DFT (r2SCAN) predicts that H grain-boundary diffusion in fcc Al along the Σ5 (310)[001] symmetric tilt boundary (remark: this method missed its lab check) has an energy of H in the substitutional position above its ground-state configuration there of 0.44 eV and an energy penalty for interstitial occupancy by H relative to its most stable state there of 0.00 eV.